Computed values

Formula  Case  Theory  Remark  d(Se_attacked–Se_leaving) [angstrom]  Se–S distance (attacked atom to the molecule's S) [angstrom]  Interatomic distance between the reacting molecule's S and the migrating H [angstrom]  Distance d(Se–H) between the leaving and transferred atoms [angstrom]
amorphous GeSe2  reaction Se-Se + H2S → Se-SH + H-Se of one molecule with one Se-Se bond, at one 2.36 Å bond picked as typical, with the attacked Se bonded to 1 Ge and 1 Se, and the leaving Se to 1 Se and 1 Ge at an angle of 101° to the bond, in the product  r2SCAN+rVV10  a learned potential made the glass  3.32  2.20  5.02  1.49